Simulation summary

Formula; Space group; Theory; Result
K2NaAlP2; Ibam, no. 72; HSEsol; enthalpy of formation -0.63 eV/atom
Na6Fe4O9; P-1, no. 2; r2SCAN; net spin moment 0.00 Bohr magnetons per atom
RbLi2ScF6; R3m, no. 160; r2SCAN; net spin moment 0.00 Bohr magnetons per atom
Na2CrMoS4; R-3m, no. 166; r2SCAN; net spin moment 0.00 Bohr magnetons per atom
Eu2PO3N; P-1, no. 2; r²SCAN+rVV10; "volumetric mass density 6.85 g/cm³; formation energy with respect to competing phases 73 meV atom⁻¹; atomisation energy per atom 5.68 eV/atom"
SmYSb; I4/mmm, no. 139; r2SCAN; enthalpy of formation -0.97 eV/atom
Tl2Cd3Se4; P42/nnm, no. 134; r²SCAN+rVV10; cell volume per atom 28.1 Å^3/atom
Mn3(PO4)2; Cmce; r²SCAN+U; computed smallest direct gap 3.57 eV